DFT results

Compound  System  Theory  Remark  Result
a-SiO<sub>2</sub> (4.1 OH/nm²)  reaction O-H* + Cu(hfac)2 → O-Cu(hfac)* + Hhfac (Cu(hfac)2 = bis(hexafluoroacetylacetonato)copper) at a full inhibitor layer of (dimethylamino)trimethylsilane (bound by SiMe3(NMe2) + H* → SiC3H9* + C2H7N; 2.8 per nm²), less one molecule per cell,, surface cell area 1.45 nm², p = 10 Pa  transition-state theory on rev-vdW-DF2//r2SCAN+rVV10  not checked against measurements; an unconfirmed saddle; one patch of a glass that a learned potential made; the slab has a lower form; with estimated vibrations  log10 of the net turnover frequency in s⁻¹ at 150 °C, neglecting competing reactions -9.0; log10 of the net turnover frequency in s⁻¹ at 250 °C, neglecting competing reactions -7.8; log10 of the net turnover frequency in s⁻¹ at 350 °C, neglecting competing reactions -6.9
W(110) (clean surface)  reaction Ru(EtCp)2 → Ru(EtCp)* + EtCp* (Ru(EtCp)2 = bis(ethylcyclopentadienyl)ruthenium) at a full inhibitor layer of aniline (bound by aniline → C6H6N* + ½ H2; 2.7 per nm²), surface cell area 1.48 nm², p = 10 Pa  transition-state theory on r2SCAN+rVV10  not checked against measurements; a structure isn't fully relaxed; from a constrained structure, not a true saddle; the final products' energy is unknown; with estimated vibrations  log10 of the net turnover frequency in s⁻¹ at 150 °C, neglecting competing reactions -47.3; log10 of the net turnover frequency in s⁻¹ at 250 °C, neglecting competing reactions -38.6; log10 of the net turnover frequency in s⁻¹ at 350 °C, neglecting competing reactions -32.7
Cu(111) (clean surface)  reaction HfCl4 → HfCl3* + Cl* at a full inhibitor layer of butanoic acid (bound by nPrCOOH → C4H7O2* + ½ H2; 6.1 per nm²), less one molecule per cell,, surface cell area 1.48 nm², p = 10 Pa  transition-state theory on r2SCAN+rVV10  not checked against measurements; from a constrained structure, not a true saddle; the inhibitors move aside, over an unknown barrier; the top may be a constrained point on the way into the layer; with estimated vibrations  log10 of the net turnover frequency in s⁻¹ at 150 °C, neglecting competing reactions -4.1; log10 of the net turnover frequency in s⁻¹ at 250 °C, neglecting competing reactions -3.4; log10 of the net turnover frequency in s⁻¹ at 350 °C, neglecting competing reactions -2.9
a-HfO<sub>2</sub> (6.7 OH/nm²)  reaction O-H* + GaMe3 → O-GaMe2* + CH4 (GaMe3 = trimethylgallium) at a full inhibitor layer of (dimethylamino)trimethylsilane (bound by SiMe3(NMe2) + H* → SiC3H9* + C2H7N; 2.5 per nm²), surface cell area 1.19 nm², p = 10 Pa  transition-state theory on rev-vdW-DF2//r2SCAN+rVV10  not checked against measurements; one patch of a glass that a learned potential made; with estimated vibrations  log10 of the net turnover frequency in s⁻¹ at 150 °C, neglecting competing reactions -4.6; log10 of the net turnover frequency in s⁻¹ at 250 °C, neglecting competing reactions -4.4; log10 of the net turnover frequency in s⁻¹ at 350 °C, neglecting competing reactions -4.2
clean (100)-oriented TiN surface  reaction [C5HF6O2]* + MoO2Cl2 → Cl* + [C5HF6O2]MoO2Cl* at a full inhibitor layer of hexafluoroacetylacetone (enol) (bound by Hhfac → C5HO2F6* + ½ H2; 2.8 per nm²), less one molecule per cell,, surface cell area 1.78 nm², p = 10 Pa  transition-state theory on rev-vdW-DF2//r2SCAN+rVV10  not checked against measurements; from a constrained structure, not a true saddle; in the adsorbed product the ligand only bridges to the surface; its electronic state is in doubt; no saddle was found; other bonds change too; with estimated vibrations  log10 of the net turnover frequency in s⁻¹ at 250 °C, neglecting competing reactions 4.2; log10 of the net turnover frequency in s⁻¹ at 400 °C, neglecting competing reactions 4.2; log10 of the net turnover frequency in s⁻¹ at 550 °C, neglecting competing reactions 4.1
Mo(110) (clean surface)  reaction Ru(tmm)(CO)3 → Ru(tmm)(CO)3* (between the inhibitors; Ru(tmm)(CO)3 = tricarbonyl(trimethylenemethane)ruthenium) at a full inhibitor layer of ethanol (bound by EtOH → C2H5O* + ½ H2; 5.9 per nm²), less one molecule per cell,, surface cell area 1.54 nm², p = 10 Pa  transition-state theory on r2SCAN+rVV10  not checked against measurements; a lower path may exist; from a constrained structure, not a true saddle; the inhibitors move aside, over an unknown barrier; the reference layer relaxed to a lower form; the top may be a constrained point on the way into the layer; with estimated vibrations  log10 of the net turnover frequency in s⁻¹ at 150 °C, neglecting competing reactions -11.8; log10 of the net turnover frequency in s⁻¹ at 250 °C, neglecting competing reactions -10.0; log10 of the net turnover frequency in s⁻¹ at 350 °C, neglecting competing reactions -8.8
Ru(0001) with a (2×2) overlayer of 0.25 ML O in hcp hollow sites  reaction MoCl5 → MoCl4* + Cl* at a full inhibitor layer of (dimethylamino)trimethylsilane (bound by SiMe3(NMe2) → SiC3H9* + C2H6N*; 1.1 per nm²), surface cell area 1.76 nm², p = 10 Pa  transition-state theory on rev-vdW-DF2//r2SCAN+rVV10  not checked against measurements; the inhibitors move aside, over an unknown barrier; the product can fall back, so it assumes a further step that takes 1 s; with estimated vibrations  log10 of the net turnover frequency in s⁻¹ at 250 °C, neglecting competing reactions 3.7; log10 of the net turnover frequency in s⁻¹ at 400 °C, neglecting competing reactions 3.1; log10 of the net turnover frequency in s⁻¹ at 550 °C, neglecting competing reactions 2.7